Cr1 F8 Ti1 [P4_12_12]
functional: r2SCAN+U+rVV10
remark: the magnetic order is undecided
net magnetic moment μ: 0.20 Bohr magnetons per atom

Al6 Fe2 Li1 Pd3 [P-3m1]
functional: DFT (LDA)
net magnetic moment μ: 0.00 Bohr magnetons per atom